When Lu2Ru3Si5 (lutetium ruthenium silicide) [P4/mnc] is calculated with r2SCAN meta-GGA, the reflectance (450 nm) is 47 %, the reflectance (550 nm) is 46 %, the reflectance (633 nm) is 47 % and the reflectance (650 nm) is 47 %.